Simulation summary

With r²SCAN+SOC, we obtain for tetragonal Au2CoIrSr8 (I4/mmm) (remark: doubtful: it includes the strain energy of another functional's geometry) a mixing energy relative to Sr4IrAu and Sr4CoAu in the P4/mmm structure of -5.061 meV/atom.